Computed values

## the reaction CH2C(O)CHCCHC* → CHC(O)CHCCHC* + H* on Ru(0001)
RPBE//rev-vdW-DF2 results
remark: not checked against measurements
reaction energy for separately adsorbed reactants and products: 0.34 eV

## the reaction Mo(EtCp)2* + O* → Mo(EtCp)* + cyclo[C(CH2CH3)(O)CHCHCHCH]* on Mo(110)
r2SCAN+rVV10//rev-vdW-DF2 results
remark: this method puts whole depositions too far uphill
reaction energy for separately adsorbed reactants and products: 1.63 eV